| compound | space group | system | functional | remark | result |
|---|---|---|---|---|---|
| IGZO (InGaZnO4) | P2/m, no. 10 | complex formed by aluminum at the gallium position and silicon at the gallium position, Ga and Zn ordered in rows, charge +1, C1 but nearly Cs symmetry, local vibrational mode: the 5th highest of 6 | r²SCAN | its lab check passed, but had no case like this | isotopic shift Δν in the harmonic approximation (³⁰Si relative to ²⁸Si at the Si atom of the defect) -4.2 cm^-1; harmonic wavenumber shift Δν for ¹⁸O-for-¹⁶O substitution at one oxygen atom 1.74 Å from the defect's aluminum -23.7 cm^-1 |
| β-silicon nitride | P63/m, no. 176 | nitrogen interstitial, charge +1, C1 symmetry, local vibrational mode: the 2nd highest of 2, mainly a stretch of Si-N, in a phonon gap | r²SCAN | its lab check passed, but had no case like this; the structure may be metastable in r2SCAN; may lie within the host's longitudinal optical band | isotopic shift in harmonic frequency on replacing the defect's ¹⁴N with ¹⁵N -12.3 cm^-1 |
| silicon (Si) | - | complex formed by a substitutional selenium impurity and oxygen in an interstitial position, charge +2, Cs symmetry, local vibrational mode: the 2nd highest of 2, mostly of atoms other than the defect's O | r²SCAN | - | Δω_harm (¹⁶O → ¹⁸O at the defect O) -3.0 cm^-1 |
| monoclinic hafnium oxide | - | complex formed by fluorine at the oxygen position and hydrogen in an interstitial position, charge 0, at a 3-fold site of O, C1 symmetry, local vibrational mode: the 2nd highest of 3 | r²SCAN | - | H→D isotope shift of the defect's harmonic vibrational frequency -388.7 cm^-1; harmonic isotopic frequency ratio ω_H/ωD (D substituted for the H atom of the defect) 1.393 |
| diamond (carbon) | - | complex formed by a substitutional aluminum impurity and hydrogen in an interstitial position, charge 0, Cs symmetry, local vibrational mode: the highest of 2, an asymmetric C-H-Al stretch | r²SCAN | - | H→D isotope shift of the defect's harmonic vibrational frequency -770.0 cm^-1; harmonic isotopic frequency ratio ω_H/ωD (D substituted for the H atom of the defect) 1.370; change in harmonic vibrational frequency when carbon-13 replaces one carbon-12 atom 1.10 Å from the defect's hydrogen -4.6 cm^-1 |
| α-alumina | - | complex formed by an oxygen vacancy and hydrogen in an interstitial position, charge +1, C2 symmetry, local vibrational mode: the highest of 3 | r²SCAN | the H fills the vacancy | H→D isotope shift of the defect's harmonic vibrational frequency -335.2 cm^-1; harmonic isotopic frequency ratio ω_H/ωD (D substituted for the H atom of the defect) 1.361 |
| monoclinic gallium oxide | - | complex formed by an oxygen interstitial and an oxygen interstitial, charge +2, at a 3-fold site of O, C1 symmetry, local vibrational mode: the 2nd highest of 2, shared by the defect's O and O | r²SCAN | its lab check passed, but had no case like this | harmonic isotopic frequency shift on replacing ¹⁶O with ¹⁸O at both O sites of the defect -26.5 cm^-1 |
| 4H-silicon carbide | - | complex formed by magnesium at the silicon position and magnesium at the silicon position, 4H polytype, charge -1, C1 but nearly Cs symmetry, local vibrational mode: the 2nd highest of 3, mostly of atoms other than the defect's Mg, in a phonon gap | r²SCAN | its lab check passed, but had no case like this; the ground state's spin is unsure; a nearby empty level may soften the modes too much | ²⁴Mg → ²⁶Mg isotope shift of the harmonic frequency (defect Mg atom substituted) -1.3 cm^-1; change in harmonic vibrational frequency when carbon-13 replaces one carbon-12 atom 2.09 Å from the defect's magnesium -16.6 cm^-1 |
| wurtzite GaN | P63mc | vacancy of Ga next to interstitial H, charge -2, Cs symmetry, local vibrational mode: the 3rd highest of 4, a bend or wag of H across its bond to N | r²SCAN | - | change in harmonic vibrational frequency upon ¹⁵N labeling of one ¹⁴N located 1.03 Å from the H of the defect -2.9 cm^-1 |
| α-quartz silica | P3221, no. 154 | complex formed by carbon at the oxygen position and carbon at the silicon position, charge +1, C1 symmetry, local vibrational mode: the 2nd highest of 3, shared by the defect's C and C | r²SCAN | its lab check passed, but had no case like this | harmonic vibrational frequency shift on substituting ¹³C for both ¹²C atoms of the defect -37.4 cm^-1 |
| monoclinic zirconia | - | complex formed by germanium at the zirconium position and nitrogen at the oxygen position, charge +3, at a 3-fold site of O, C1 symmetry, local vibrational mode: the only one | r²SCAN | its lab check passed, but had no case like this | isotopic shift in harmonic frequency on replacing the defect's ¹⁴N with ¹⁵N -18.3 cm^-1; harmonic wavenumber shift Δν for ¹⁸O-for-¹⁶O substitution at one oxygen atom 1.40 Å from the defect's nitrogen -16.8 cm^-1 |
| aluminum nitride (AlN) | - | complex formed by scandium at the aluminum position and hydrogen in an interstitial position, charge -1, Cs symmetry, local vibrational mode: the 3rd highest of 3 | r²SCAN | - | H→D isotope shift of the defect's harmonic vibrational frequency -341.7 cm^-1; harmonic isotopic frequency ratio ω_H/ωD (D substituted for the H atom of the defect) 1.357 |
| zircon-type hafnium silicate | - | complex formed by a silicon-on-hafnium antisite defect and hydrogen in an interstitial position, charge +1, C1 symmetry, local vibrational mode: the 2nd highest of 3, a bend or wag of H across its bond to O | r²SCAN | - | harmonic wavenumber shift Δν for ¹⁸O-for-¹⁶O substitution at one oxygen atom 1.00 Å from the defect's hydrogen -3.4 cm^-1 |
| MgO | Fm-3m | B on Mg's site next to B on Mg's site, charge 0, C2 symmetry, local vibrational mode: the highest of 6, shared by the defect's B and B | r²SCAN | its lab check passed, but had no case like this; the structure may be metastable in r2SCAN | isotopic shift of the harmonic frequency on replacing both ¹¹B atoms of the defect with ¹⁰B 63.0 cm^-1 |
| cubic Y2O3 | Ia-3 | Al on Y's site next to a vacancy of Y, charge -3, C1 symmetry, local vibrational mode: the highest of 2 found about its light atoms, mainly a stretch of O-Al | r²SCAN | its lab check passed, but had no case like this | harmonic wavenumber shift Δν for ¹⁸O-for-¹⁶O substitution at one oxygen atom 1.77 Å from the defect's aluminum -26.7 cm^-1 |
| HZO (HfZrO4) | Pc, no. 7 | complex formed by an oxygen vacancy and hydrogen in an interstitial position, polar orthorhombic phase, Hf and Zr in alternate (001) planes, charge -3, at a 3-fold site of O, C1 symmetry, local vibrational mode: the highest of 3 | r²SCAN | - | H→D isotope shift of the defect's harmonic vibrational frequency -464.0 cm^-1; harmonic isotopic frequency ratio ω_H/ωD (D substituted for the H atom of the defect) 1.408 |
| bixbyite indium oxide | - | complex formed by aluminum at the indium position and carbon at the oxygen position, charge +4, C1 symmetry, local vibrational mode: the highest of 7 found about its light atoms, mainly a stretch of O-C | r²SCAN | its lab check passed, but had no case like this; further local modes may be missing | harmonic isotope shift ν(¹³C) − ν(¹²C) for substitution of the defect C atom -33.3 cm^-1; harmonic wavenumber shift Δν for ¹⁸O-for-¹⁶O substitution at one oxygen atom 1.28 Å from the defect's carbon -29.3 cm^-1 |
| gallium arsenide (GaAs) | - | boron at the gallium position, charge 0, Td symmetry, local vibrational mode: the only one, 3-fold degenerate | r²SCAN | - | harmonic vibrational frequency shift on substituting ¹⁰B for the defect's ¹¹B 22.4 cm^-1 |
| zinc-blende SiGe | - | boron in an interstitial position, an ordered alloy, charge +1, C3v symmetry, local vibrational mode: the 3rd highest of 3 found about its light atoms, mostly of atoms other than the defect's B, 2-fold degenerate, in a phonon gap | r²SCAN | its lab check passed, but had no case like this; the structure may be metastable in r2SCAN; further local modes may be missing | harmonic vibrational frequency shift on substituting ¹⁰B for the defect's ¹¹B 0.6 cm^-1 |
| zinc-blende ZnS | F-43m, no. 216 | complex formed by sodium at the zinc position and hydrogen in an interstitial position, charge 0, C3v symmetry, local vibrational mode: the 6th highest of 8, mostly of atoms other than the defect's H and Na, 2-fold degenerate, in a phonon gap | r²SCAN | its lab check passed, but had no case like this | H→D isotope shift of the defect's harmonic vibrational frequency -8.6 cm^-1; harmonic isotopic frequency ratio ω_H/ωD (D substituted for the H atom of the defect) 1.035 |
| wurtzite ZnO | P63mc | Mg on Zn's site next to interstitial H, charge +1, Cs symmetry, local vibrational mode: the 2nd highest of 7 found about its light atoms, a bend or wag of H across its bond to O | r²SCAN | - | harmonic wavenumber shift Δν for ¹⁸O-for-¹⁶O substitution at one oxygen atom 0.97 Å from the defect's hydrogen -4.7 cm^-1 |